Si vacancy defect near the (001) Si/Si3N4 interface, depth 3.8 Å in Si (interface 2), site coordinated by 4 Si; TASK (remark: one site in one model; one charge is only metastable; a nearby site is lower; a lower state of another sort isn't counted; includes a wider rearrangement of the stack; not converged with the cell's size; the same calculation in HSE06 missed its lab check); trap energy ET − EV for the +2/+1 transition, referenced to the Si valence band: -0.52 eV
Si(OEt)4 adsorbed on dried amorphous SiO2, with strained, exposed Si and 1.4 free OH per nm², coverage 0.69 per nm², reacted: split into SiC6H15O3 (on O) and C2H5O (on Si), 1 Si-O bond opened; rev-vdW-DF2//r²SCAN+rVV10 (remark: the same calculation in r2SCAN+rVV10 missed its lab check; one small patch, and a learned potential made the glass; the surface is metastable, as it has a lower form; other products may be lower); reaction energy for chemisorption from the gas, with reaction at the surface (negative = exothermic): -2.13 eV
baddeleyite-type HfO2, ruthenium-for-hafnium substitution, charge +1, spin 3/2, about C1 symmetry, nucleus: O with 1 Ru at 2.06 Å and 3 Hf at 2.18 to 2.31 Å, 2.06 Å from the atom with the most spin; HSE; ¹⁷O A_iso: -4.53 MHz; ¹⁷O dipolar hyperfine coupling T (A∥ = a_iso + 2T): 2.74 MHz; ¹⁷O CQ: -3.50 MHz; ηQ: 0.14; N↑ − N↓ in the atom's Voronoi cell: 0.079 electrons; Ns↑ − Ns↓ in the atom's PAW sphere: 0.002 electrons
*RuO(OH) + *H → *RuO + *H2O on Ru(10-15); optB88-vdW//rev-vdW-DF2 (remark: the same calculation in rev-vdW-DF2 missed its lab check); reaction barrier referenced to the separately adsorbed reactants: 1.50 eV
B–O bond breaking by HF2⁻(aq) in the BF2-OSi(OH)3 cluster model of borosilicate glass, extra explicit waters: 3, etchant: 1 M, mechanism: associative; LC-ωPBE-D3(BJ)/SMD//B3LYP-D4 (remark: this method missed its lab check); Gibbs free energy of the intermediate (adduct) relative to the separated reactants at 25 °C: -64.8 kJ/mol; ΔGPC relative to isolated reactants (T = 25 °C): -76.4 kJ/mol
α-GaN, nitrogen–boron complex (N_{i}–B_{Ga}), charge 0, spin 1/2, about Cs symmetry, nucleus: Ga with 5 N at 1.98 to 2.17 Å, 2.17 Å from the atom with the most spin; PBEsol on HSE06 geometries (remark: the isotropic part lacks core polarization); A_iso(⁶⁹Ga): -25.2 MHz; b(⁶⁹Ga) (axial hf term, A∥ = a + 2b): -0.97 MHz
gas-phase reaction GaMe2(OMe) → GaMe2 + OMe; PBE0-D3(BJ); d_reactant(Ga-O), leaving ligand: 1.790 Å; total Mayer-Wiberg bond order to the leaving ligand: 0.85; relaxed bond stiffness (inverse compliance) of the bond being cleaved: 345 N/m; Bader fragment charge of the leaving ligand before dissociation: -0.67 e; electronic dissociation energy to frozen fragments: 404 kJ/mol
reaction BH2(NH3)⁺(g) → BH(NH3)(g) + H⁺(g); ωB97M-V//ωB97X-D3(BJ) (remark: not checked against measurements; a ground state's spin is unsure); 0 K dissociation energy: 11.99 eV
gas-phase reaction AlCl2(NHEt) → AlCl2(NH2) + C2H4; PBE0-D3(BJ) (remark: not checked against measurements); enthalpy of reaction at 298 K: 78.6 kJ/mol; ΔS(298 K, 1 bar) for the reaction: 150 J/(mol K)
wurtzite AlN (space group P63mc), interstitial W, neutral, 1e20 defects/cm³; HSE06 (partly with r²SCAN force constants) + T-matrix and Boltzmann transport (remark: the same calculation in r2SCAN missed its lab check; from a small supercell, whose images affect the defect strongly); average defect scattering rate of 2 THz phonons from the force-constant difference alone: 0.23 ns⁻¹; average defect scattering rate of 3 THz phonons from the force-constant difference alone: 1.2 ns⁻¹; average defect scattering rate of 4 THz phonons from the force-constant difference alone: 4.6 ns⁻¹; average defect scattering rate of 6 THz phonons from the force-constant difference alone: 100 ns⁻¹; average defect scattering rate of 8 THz phonons from the force-constant difference alone: 180 ns⁻¹; average defect scattering rate of 12 THz phonons from the force-constant difference alone: 270 ns⁻¹
the gas-phase dissociative ionization e⁻ + MoCp(OMe) → MoCp⁺ + OCH3 + 2 e⁻; r²SCAN-D4//ωB97X-D3(BJ) (remark: not checked against measurements); thermodynamic threshold energy at 0 K: 10.63 eV
La-for-Hf substitution at the (100)-plane 180° ferroelectric domain wall in o-phase (Pca2_1) HfO2, with the tetragonal pattern reversed and the polar layers in register, charge -1, defect at (0, 0, 0) of the non-polar parent's cell, one defect per 51 Å² of wall; PBEsol on r²SCAN+rVV10 geometries (remark: not checked against measurements; uncorrected for its images' field, which can attract the wall); binding energy of the defect to the domain wall, positive for attraction: 0.390 eV; abs(ΔE) between the two domains: 0.003 eV
CHC adsorbed on the (131) surface of C54-phase TiSi2 with mixed Si/Ti termination (lattice parameters a < b < c); r²SCAN+rVV10//rev-vdW-DF2 (remark: the same calculation in rev-vdW-DF2 missed its lab check); formation energy w.r.t. CH4(g) + H2(g): 2.72 eV
amorphous phase of In-Ga-Zn-O with 2:1:1 cation stoichiometry, Ga atom (with a share of the trapped electrons; neighbours O at 1.85, 1.85 and 1.97 Å; nearest metal In at 2.77 Å; 5.24 Å from the defect) at interstitial H (charge -1; as a hydroxyl; nearest metals Ga at 2.4 Å, Zn at 2.6 Å, Ga at 2.6 Å, Ga at 2.6 Å and In at 2.9 Å); r²SCAN (remark: such values missed their lab check; a learned potential made the glass; the structure isn't a minimum in HSE06; metals trap two of the electrons, and in HSE06 such forms are almost never as stable as charge +1; includes a lasting rearrangement of the glass); ⁷¹Ga quadrupolar coupling constant C_Q: 16.5 MHz; asymmetry parameter η of the electric field gradient tensor: 0.70
gas-phase dissociative electron attachment e⁻ + AlMeCl2 → AlCl2 + CH3⁻; r²SCAN-D4//ωB97X-D3(BJ) (remark: not checked against measurements); thermodynamic threshold energy at 0 K: 3.42 eV
gas-phase fragmentation reaction [W(CF3)Cl5]⁺ → [CF3]⁺ + WCl5; ωB97M-V//ωB97X-D3(BJ) (remark: not checked against measurements); 0 K dissociation energy: 0.38 eV
gaseous In(CF3)2⁻, singlet, anion of: bis(trifluoromethyl)indium; ωB97X-D3(BJ); zero-point vibrational energy (ZPVE): 0.653 eV
F-covered NiAl(110) (1.1 F/nm² on the terrace), etch step *AlF2 + *F → AlF3(g) (the Al is an adatom, and takes F from the terrace), in-plane supercell area: 0.92 nm2; transition-state theory on r²SCAN+rVV10 (remark: not checked against measurements; another form of the site takes a further ligand with no barrier; the products lie above the transition state); base-10 logarithm of the rate constant over the barrier, in s⁻¹, at 25 °C: 11.3; base-10 logarithm of the rate constant over the barrier, in s⁻¹, at 250 °C: 11.7; base-10 logarithm of the rate constant over the barrier, in s⁻¹, at 600 °C: 11.9
La in place of Zn at the 180° domain wall on (21-30) in wurtzite ZnO, an IDB* with a kink every 2½ cells, whose step moves those kinks, charge +1, one defect per 89 Å² of wall; r²SCAN+rVV10 (remark: not checked against measurements); intrinsic domain-wall motion barrier (no defect) for the same wall area: 0.491 eV
alpha-Al2O3 (space group R-3c), C on Al's site next to Si on Al's site, charge +2, C3 symmetry; RPBE at r²SCAN's lattice; average C–O bond length (3 bonds of the defect C, 80-site supercell, single k-point): 1.307 Å; average Si–O bond length (3 bonds of the defect Si, 80-site supercell, single k-point): 1.779 Å
In2S3 monolayer in the α-In2Se3 structural family, at -4% biaxial strain, in a form with sixfold metals and the middle anion moved towards a lower metal, on the polar form's lattice; r²SCAN+rVV10 (remark: not checked against measurements); energy relative to the polar form: -144.36 meV per 5-atom cell
cubic InP (space group F-43m, cubic), phosphorus self-interstitial, charge state +1; r²SCAN (remark: such values missed their lab check, which had only other elements; one k-point can split like atoms by about 0.3 eV); In 3d binding-energy shift from the defect-free crystal in the initial-state approximation (average of 2 atoms 4.0 Å from the defect center): 0.54 eV; In 3d binding-energy shift from the defect-free crystal in the initial-state approximation (average of 2 atoms 4.2 Å from the defect center): 0.16 eV; In 3d binding-energy shift from the defect-free crystal in the initial-state approximation (average of 2 atoms 4.4 Å from the defect center): 0.16 eV; In 3d initial-state CLS (binding-energy scale, perfect-crystal reference) of one atom at a distance of 4.5 Å from the defect centre: 0.36 eV; In 3d binding-energy shift from the defect-free crystal in the initial-state approximation (average of 2 atoms 4.6 Å from the defect center): 0.25 eV; P 2p binding-energy shift from the defect-free crystal in the initial-state approximation (average of 2 atoms 4.6 Å from the defect center): 0.23 eV
gaseous InMe(nPr), name: methyl(propyl)indium; ωB97M-V//ωB97X-D3(BJ); cation relaxation energy (E_relaxed − E_neutral geometry): -1.05 eV; anion relaxation energy (E_relaxed − E_neutral geometry): -0.39 eV
the reactant complex of the gas-phase ligand exchange SnCl4 + SiH3N(CH3)2 → Sn(N(CH3)2)Cl3 + SiH3Cl, singlet; ωB97M-V//ωB97X-D3(BJ) (remark: not checked against measurements); ΔH(298 K) relative to separated reactants: -48.0 kJ/mol